Calculated properties

When an O atom (bonded to 1 In, 1 Ga and 1 Zn at 1.92 to 2.08 Å) in amorphous InGaZnO4 cooled from the melt at 270 K/ps (defect-free quenched configuration #8) is calculated with LAK on r²SCAN geometries (remark: such values missed their lab check; a learned potential made the glass), the nuclear quadrupole coupling constant C_Q of ¹⁷O is 3.74 MHz.
We ran LAK on r²SCAN geometries on an O atom (bonded to 3 Ga; 3.68 Å from the defect) at interstitial H (charge -1; as a hydroxyl; nearest metals Ga at 2.4 Å, Ga at 2.4 Å, Ga at 2.8 Å, Ga at 3.2 Å and Ga at 3.4 Å) in Ga2O3 (amorphous) (remark: such values missed their lab check; a learned potential made the glass; metals trap two of the electrons, and in HSE06 such forms are almost never as stable as charge +1; includes a lasting rearrangement of the glass) and found that its nuclear quadrupole coupling constant C_Q of ¹⁷O is -3.23 MHz.
When an O atom (bonded to 3 In; 3.24 Å from the defect) at an O vacancy (charge 0; the missing O was bonded to 4 In; nearest metals In at 1.8 Å, In at 2.2 Å, In at 2.9 Å, In at 3.0 Å and In at 3.1 Å) in amorphous In2O3 is calculated with HSE06 on r²SCAN geometries (remark: such values missed their lab check; a learned potential made the glass; it may ionize in a larger cell; includes a lasting rearrangement of the glass), the nuclear quadrupole coupling constant C_Q of ¹⁷O is 5.28 MHz.